Computed values

When HgCa$_{3}$O (space group No. 221) is calculated with r²SCAN-L, the mean atomic volume is 22 Å^3/atom.
We ran MACE-MPA-0 (machine-learned potential) on Zn$_{2}$MgCaSe$_{4}$ (space group No. 6) and found that its energy difference ΔE with respect to the Amm2 ordered configuration is -11.67 meV atom⁻¹.
When H4SnNBr3 (space group R3) is calculated with PBEsol, the harmonic mean of the directional hole effective masses is 0.178 m₀.
We ran r²SCAN on LaPd4Si (space group Cmmm) and found that its electronic density of states near the Fermi level (within about 0.2 eV) is 0.426 states/eV per atom.
When Al$_{2}$NiCo (space group No. 11) (cell parameters taken from CoNiSi$_{2}$) is calculated with PBEsol, the electronic density of states near the Fermi level (within about 0.2 eV) is 0.671 states/eV per atom.
We ran PBEsol on In3AsS3 (space group P21/m) and found that its B$_{0}$ is 54 GPa.
We ran PET-OMAD-S (machine-learned potential) on Sc$_{6}$C (space group No. 162) and found that its Voigt–Reuss–Hill shear modulus is 26.59 GPa, its Young's modulus (Voigt–Reuss–Hill average) is 67.91 GPa, its elastic constant C$_{11}$ is 99.22 GPa, its elastic constant C$_{12}$ is 30.85 GPa, its elastic constant C$_{13}$ is 23.71 GPa and its elastic constant C$_{33}$ is 101.5 GPa.
We ran MACE-MPA-0 (machine-learned potential) on copper bismuth scandium selenide (Cu2BiScSe4) (space group #121) and found that its elastic constant C$_{11}$ is 49.69 GPa, its elastic constant C$_{12}$ is 42.03 GPa, its elastic constant C$_{13}$ is 41.33 GPa, its elastic constant C$_{33}$ is 59.54 GPa and its elastic constant C$_{44}$ is -52.50 GPa.
We ran HSE06 on BiGaRh$_{2}$Nb$_{2}$ (space group No. 122) and found that its E$_{f}$ is -0.6 eV atom⁻¹.
When Al$_{3}$RhCd$_{2}$ (space group No. 166) (at 10 gigapascals) is calculated with r²SCAN, the elastic constant C$_{33}$ is 287.8 GPa, the elastic constant C$_{44}$ is 67.81 GPa, the Poisson's ratio (Voigt–Reuss–Hill average) is 0.305, the speed of sound (longitudinal, polycrystalline) is 5.774 km/s, the v$_{t}$ (polycrystal) is 3.056 km/s and the elastic-constant Debye temperature T$_{D}$ is 406.5 K.
When ZrMoCN (space group No. 99) is calculated with r²SCAN, the 589 nm refractive index is 2.644, the 193 nm refractive index is 2.196 and the k (193 nm) is 1.978.
We ran r²SCAN on Nb8Fe (space group I4/mmm) and found that its ρ is 8.631 g cm⁻³, its average nearest-neighbor distance ⟨d$_{NN}$⟩ is 2.756 Å, its unit-cell edge length a is 9.712 Å, its unit-cell parameter c is 3.260 Å and its avg. NN distance at the Fe site (8 neighbors) is 2.730 Å.